DFT-PBEsol run on Sn2GeSeTe2 (P3m1), (11-20) surface, 8.5 Å film finished: ⟨dNN⟩ = 2.772 Å, slab thickness d between the centres of the outermost atoms = 6.734 Å, shortest interatomic distance = 2.571 Å